r²SCAN+rVV10 run on monoclinic Al2Ba2Se5 [C2/c, No. 15] finished: formation enthalpy = -1.71 eV per atom